When the reaction Si(OH)(OtBu)3 → C12H27O4Si* + H* (by O-H scission; Si(OH)(OtBu)3 = tris(tert-butoxy)(hydroxy)silane) at a full inhibitor layer of (dimethylamino)trimethylsilane (bound by SiMe3(NMe2) + H* → SiC3H9* + C2H7N; 2.8 per nm²), less one molecule per cell, on a-SiO₂ (4.1 OH/nm²) (1.45 nm² cell) is calculated with HSE06-D3(BJ)//r²SCAN+rVV10 (remark: not checked against measurements; one patch of a glass that a learned potential made; the slab has a lower form), the transition-state energy (relative to the separated reactants) is 0.83 eV, the activation barrier (from the adsorbed state) is 1.84 eV, the shift of the transition-state energy by the inhibitor (inhibited less uninhibited surface, each at its best site) is 1.16 eV and the reaction energy (from the separated reactants to the adsorbed products) is -0.93 eV.